DFT-HSE06 gives Cu6WO12 (R-3) a computed minimum vertical gap between the valence and conduction bands of 1.08 eV.
DFT-r2SCAN gives the scandium iridium selenide ScIrSe3 (P21/c) (spin polarization neglected) an E_f of -1.01 eV atom⁻¹.
r²SCAN+rVV10 gives ordered Ga0.2Al0.8Sb (Imm2) a lattice thermal conductivity along the most conductive direction at 300 K (BTE, r2SCAN) of 41.49 W/(m K).
DFT-r2SCAN gives the (11-2) surface of Zn2I5Cl (C2/c) a surface formation energy of 0.10 J m⁻².
DD-r²SCANH with spin-orbit coupling predicts that RbGeF3 (Pna21) has a computed VBM–CBM gap of 7.97 eV.
r²SCAN+rVV10 predicts that the cadmium beryllium telluride Cd4BeTe5 (I-4m2) has an elastic shear modulus of 16 GPa and an elastic modulus (E) of 43 GPa.
r²SCAN+U predicts that Ca3Cu5O8 (P4/mmm) (remark: the magnetic order is undecided) has a maximum atomic magnetic moment μ_max of 0.67 μ_B, a magnetization of 0.06 T and a lowest energy among non-FM spin configurations, referenced to FM of -129.6 meV per magnetic atom.
DFT-r2SCAN predicts that RaIn4Se7 (C2/c) has a density of 4.98 g cm⁻³, an energy relative to competing phases of 60 meV per atom and an E_coh of 3.35 eV atom⁻¹.
DFT-r2SCAN predicts that the (0001) surface of Al2Zr3O12B2 (R-3) (remark: may be polar) has a surface formation energy of 2.52 J m⁻².
r²SCAN with independent particles and HSE06's gap gives the barium zirconium tin oxide Ba3ZrSnO6 (R-3c) a polarization anisotropy of the absorption onset of 1.34 eV, an IPA optical dielectric constant of 4.74, a photovoltaic efficiency limit for an absorber thickness of 500 nm of 16.4 % and an absorption coefficient at 589 nm of 0.00 per μm.
Boltzmann equation in PET-MAD, on a structure that the potential relaxed and DFT didn't predicts that ZnHgGeTe4 (Pc) (temperature: 300) has a proportion of lattice thermal conductivity due to interband phonon tunnelling at 300 K (Boltzmann transport, machine-learned interatomic potential) of 3.81 %, a fraction of the scattering of heat-carrying phonons arising from four-phonon (4ph) processes at 300 K in a Boltzmann transport calculation with a machine learning interatomic potential (MLIP) of 13.3 %, a phonon MFP at 50% of cumulative κL at 300 K from the Boltzmann transport equation with an MLIP of 96.6 nm, an a-axis lattice thermal conductivity at 300 K (BTE, machine-learned potential) of 1.35 W/(m K), a lattice thermal conductivity along the b axis at 300 K from the Boltzmann transport equation with a machine-learning potential of 1.27 W/(m K) and a phonon thermal conductivity along the c axis at 300 K from the BTE with an ML potential of 1.47 W/(m K).
DFT-PBEsol predicts that LiPdH3 (Pm-3m) has a density of 4.64 g cm⁻³, an energy relative to competing phases of 11 meV per atom and a N(EF) of 0.11 per eV per atom.
DFT-r2SCAN predicts that low-temperature Ir2LaSi2 has an elastic shear modulus of 108 GPa and an elastic modulus (E) of 264 GPa.
r²SCANh gives the cesium lutetium tantalum oxide CsLu2TaO6 (C2/m) a computed VBM–CBM gap of 5.34 eV.
phonons alone in PBEsol, at 300 K predicts that Ru4Pd2Ag7Zn2Ge2Si (P4/mmm) has an electron mean free path at 300 K of 20.7 nm.
r²SCAN+rVV10 predicts that the (1 0 0) surface of lanthanum magnesium antimonide LaMgSb2 (Pbcm) has a vacuum work function of 4.33 eV.
Boltzmann equation in r²SCAN, with Zn's mass set to 24.3 predicts that cubic spinel Zn2GeO4 (Fd-3m) (temperature: 300, mass of: Zn, mass: 24.3) has a relative coherence contribution to the lattice thermal conductivity at 300 K (BTE, r2SCAN, one element's mass changed) of 5.34 %, a four-phonon scattering fraction for heat-carrying modes at 300 K from the Boltzmann transport equation with r2SCAN and an altered atomic mass for one element of 5.9 %, a phonon mean free path at 50% cumulative lattice thermal conductivity at 300 K (BTE, r2SCAN, one element's mass changed) of 54.5 nm, an a-axis lattice thermal conductivity κ_lat at 300 K with mass substitution on one element (r2SCAN, phonon BTE) of 14.50 W/(m K), a phonon thermal conductivity along the b axis at T = 300 K from r²SCAN Boltzmann transport calculations with the mass of one atomic species modified of 14.50 W/(m K) and a r²SCAN Boltzmann transport lattice thermal conductivity κ_lat along c at 300 K with an artificial mass for one element of 14.50 W/(m K).
Boltzmann equation in PET-MAD, on a structure that the potential relaxed and DFT didn't gives 2H-YCuO2 (P63/mmc) (temperature: 300) a MLIP-BTE ⟨κ_lat⟩ at 300 K of 23.09 W/(m K), a phonon thermal conductivity in the direction of highest conductivity at 300 K from Boltzmann transport calculations with an ML potential of 27.57 W/(m K), a phonon thermal conductivity κph in the direction where it is lowest, from the Boltzmann equation with an ML potential at 300 K of 20.85 W/(m K), a lattice thermal conductivity anisotropy ratio κ_max/κ_min at 300 K (BTE, machine-learned potential) of 1.32, a κL,avg (300 K, isotopically pure, BTE, MLIP) of 23.37 W/(m K) and an average phonon linewidth as a percentage of frequency at 300 K from a BTE calculation with a machine learning potential (MLP) of 1.70 %.
r²SCAN+rVV10 predicts that the (201) surface of LuS2 (Pnma) has a surface formation energy of 0.68 J m⁻².
DFT-r2SCAN predicts that PbTi3O7 (C2/c) has a density of 5.93 g cm⁻³, an energy relative to competing phases of 73 meV per atom and an E_coh of 6.25 eV atom⁻¹. Experiment gives PbTi3O7 (monoclinic, P21/m) a density of 5790 kg/m³.
r²SCAN+rVV10 predicts that the lead yttrium manganese telluride PbYMn2Te8 (Pmma) (wavelength: 633, thickness: 10) has a minimum plasma energy over polarizations of 0.27 eV, an ωp,mid/ωp,max (principal values) of 0.96, a reflectance at 633 nm of 39 %, a localised surface plasmon Q factor (−ε1/ε2) for 633 nm light of 0.00, a color coordinate L* of 63 and a red–green coordinate a* of 7.
a learned potential, on a structure that the potential relaxed and DFT didn't predicts that YCu2Zn intermetallic (P63/mmc) has a mean atomic volume of the structure optimised with a machine-learned potential and not with DFT of 17.05 Å³ per atom, an E_f (MLIP energy and geometry, not DFT-relaxed) of -0.272 eV atom⁻¹ and a MLIP energy above competing phases (MLIP-relaxed structure, no DFT relaxation) of 15 meV per atom.
DFT-r2SCAN gives the lithium barium yttrium telluride Li2BaY4Te6 (P3m1) an ωp,mid/ωp,max (principal values) of 1, an integrated solar absorptance A_sol of an optically flat surface of 62 %, a visible light transmission (VLT) at 10 nm film thickness of 79 %, a localised surface plasmon Q factor (−ε1/ε2) for 633 nm light of 0.00, a reflectance at 633 nm of 15 % and a reflectance contrast between polarisations at 633 nm of 2 points.
DFT-HSE06 predicts that CaGeN2 (I-42d) has a computed VBM–CBM gap of 4.00 eV.
DFT-r2SCAN predicts that the (1 1 0) surface of Mg2ZnGa4 intermetallic (I4/mmm) has a surface formation energy of 0.89 J m⁻².
MPB, on r²SCAN with the gap of HSE06 predicts that SnGe2O6 (C2/c) has a shortest wavelength with anomalous dispersion in a waveguide of 682 nm.
DFT-PBEsol predicts that Zr2Be2Ba4NaB6O18ICl2 (P42nm) has a piezoelectric coefficient e33 along the direction of its maximum of 1.53 C/m², a maximum longitudinal piezoelectric coefficient d33 of 20.4 pC/N, a g33,max of 157.0 mV m/N, a max. piezoelectric shear coefficient d_shear of 21.4 pC/N, a hydrostatic piezoelectric coefficient dh of 8.9 pC/N and a highest piezoelectric coupling k² for thickness-longitudinal vibration of 20.3 %.
optB86b-vdW gives the tin telluride SnTe2 (P-3m1) an E_f of -0.13 eV atom⁻¹.
DFT-HSE06 predicts that PdSi2O5 (Pnma) has a total magnetic moment per atom of 0.00 Bohr magnetons per atom.
Boltzmann equation in r²SCAN predicts that Zn10Ni3O16 (C2/m) (temperature: 300) has a r2SCAN BTE lattice thermal conductivity at 300 K, averaged over x, y and z of 2.28 W/(m K), a lowest principal lattice thermal conductivity at 300 K from the phonon Boltzmann equation with r2SCAN force constants of 1.77 W/(m K), a lattice thermal conductivity anisotropy ratio κ_max/κ_min at 300 K (BTE, r2SCAN) of 1.67, an average phonon linewidth-to-frequency ratio at 300 K from the Boltzmann transport equation with r2SCAN of 4.09 % and a ratio of coherence conductivity κc to total lattice thermal conductivity κL at 300 K (BTE with the r2SCAN functional) of 34.66 %.
DFT-r2SCAN predicts that the zinc tin phosphide Zn6Sn3P8 (P-4m2) has a cell volume per atom of 21.3 Å³ per atom.
r²SCAN+rVV10 gives the (0 1 0) surface of cesium copper hafnium telluride CsCuHfTe3 (Cmcm) a vacuum work function of 1.31 eV.